Calculated properties

| Compound | Case | Method | Remark | Result |
|---|---|---|---|---|
| an N dangling bond (backed by two Si) with S in place of the N near the interface of Si3N4 on the polar faces of GaN | 5.4 Å into the amorphous Si3N4 from interface 1, the Ga face, (0001), of GaN against Si3N4 | HISS | one site in one model; the glass itself may hold the carrier; the same calculation in HSE06 missed its lab check | +1/0 trap level above the GaN valence band edge 0.79 eV |
| nitrogen vacancy near the interface of (1-100)-oriented GaN with SiO2 | 3.3 Å into the GaN from interface 1, at a site bonded to 4 Ga | TASK | one site in one model; a metastable level in HSE06; the same calculation in HSE06 missed its lab check | +3/+2 trap level above the GaN valence band edge 0.17 eV; +2/+1 trap level above the GaN valence band edge 0.02 eV |
| an N vacancy near the interface of HfO2 on GaN(0001) | 4.1 Å into the GaN from interface 1, the Ga face, (0001), of GaN against HfO2, at a site bonded to 4 Ga | HSE06 | one site in one model; this method missed its lab check | +3/+1 trap level above the GaN valence band edge 0.56 eV; trap depth below the GaN conduction band edge, +3/+1 transition 2.65 eV; ε(+3/+1) − E_VBM, a-HfO2 1.65 eV; trap level (+3/+1) below EC of a-HfO2 3.90 eV; +1/-1 trap level above the GaN valence band edge 3.03 eV; trap depth below the GaN conduction band edge, +1/-1 transition 0.18 eV |
| V_Ga near the Al2SiO5/GaN(0001) interface | 6.1 Å into the GaN from interface 1, the Ga face, (0001), of GaN against Al2SiO5, at a site bonded to 4 N | r²SCAN | one site in one model; one charge is only metastable; the defect moves or rebonds away from this site; a broken-symmetry spin state; the same calculation in HSE06 missed its lab check | +2/+1 trap level above the GaN valence band edge -0.01 eV |
| F on N's site with added H near the interface of Al2O3 on GaN(0001) | 4.7 Å into the GaN from interface 1, the Ga face, (0001), of GaN against Al2O3 | TASK | one site in one model; its depth differs with its charge; the same calculation in HSE06 missed its lab check | +3/+1 trap level above the GaN valence band edge 0.89 eV |